First-principles data

According to PBEsol, ordered Sn0.75Si0.25O2 (P2) (remark: doubtful) has a mh* (harmonic average over directions) of 2.265 m₀.
According to vdW-DF-C09, SnPbO2 (Cmc21) (biaxial ε∥ = +1.5%, (001) plane) (remark: doubtful) has a mh* (harmonic average over directions) of 2.174 m₀.
According to PBEsol, ZrP2S6 (Fdd2) (biaxial ε∥ = -1.2%, (100) plane) has a mh* (harmonic average over directions) of 1.501 m₀, an energy difference ΔE with respect to the unstrained lattice of 0.964 meV atom⁻¹ and an average in-plane normal stress (+ tensile, − compressive) of -0.435 GPa.
At the optB88-vdW level, tetragonal lead titanate (P4mm) shows a mh* (harmonic average over directions) of 0.513 m₀.
According to PBEsol, cotunnite (PbCl2) (Pnma) has a mh* (harmonic average over directions) of 1.696 m₀.
According to GFN1-xTB (tight binding), h-boron nitride (uniaxial strain ε = +1.6% along [11-20]) (remark: doubtful) has a mh* (harmonic average over directions) of 1.266 m₀.
According to PBEsol, ordered Sn0.125Ge0.125Si0.75O2 (C2) (biaxial ε∥ = +2%, (010) plane) (remark: doubtful) has a mh* (harmonic average over directions) of 3.191 m₀.
At the WC level, TlNbC2 (P63mc) (remark: doubtful: the gap is so narrow that the bands may be inverted) shows a mh* (harmonic average over directions) of 0.675 m₀.